First-principles data

According to r2SCAN, beta1-NiZn in P4/mmm has a wavenumber shift per unit pressure of the highest-lying mode of 3.4 cm-1/GPa, a Grüneisen constant of the highest-frequency vibration of 2.18, a minimum Grüneisen coefficient of vibrational modes with wavenumbers of at least 50 cm-1 of 2.02 and a bulk modulus of 170 GPa.